First-principles data

[DFT (PBE)] NaBiH6 [R-3], +1.5% biaxial strain in the (0001) plane, other dimensions held (remark: doubtful): density of states within about 0.2 eV of the Fermi level = 0.059 states/eV per atom
[DFT (PBEsol)] SnBiSbTe4, nanosheet: lattice constant a = 4.331 Å, mean distance to the nearest neighbour = 3.059 Å, height between the outermost atoms = 11.10 Å
[revPBE] AlGa2P2As [Imm2]: mean electron mass = 0.10 m_e
[r2SCAN meta-GGA] HfZrN2 [P4/mmm]: energy of formation = -1.98 eV/atom
[PBE+D3(BJ)] 1T-VTe2 [P-3m1, trigonal]: density of states at the Fermi level = 0.594 states/eV per atom, mean Fermi velocity = 3.457 10⁵ m/s, spin polarisation near the Fermi level = -6.53 %, largest spin moment on one atom = 0.755 μB
[PET-OMAD-S (machine-learned potential)] ordered Li3P0.5As0.5 [P-6m2, hexagonal]: volume = 15.0 Å³/atom
[GFN1-xTB (tight binding)] Ge3Si7 [Imm2], at 2 GPa: theoretical smallest direct gap = 0.247 eV
[DFT (PBEsol)] AcN [P63mc, hexagonal], +1.5% biaxial strain in the (0001) plane (remark: without LO-TO splitting): top optical phonon = 358 cm-1
[DFT (PBE)] NiMn2SnO6 [R3], -1.5% biaxial strain in the (0001) plane: theoretical band gap = 0.00 eV
[DFT-LDA] PbMgO2 [P4mm]: theoretical smallest direct gap = 2.249 eV
[HSE06 hybrid DFT] Cd3Hg3SSe5 [P3m1, trigonal]: theoretical band gap = 0.60 eV
[PBE+D3(BJ)] VZr3S2Se6 [Pm, monoclinic], on the lattice of HfZr3S2Se6: mean distance to the nearest neighbour = 2.571 Å, mean distance from the V site to its 6 nearest neighbours = 2.527 Å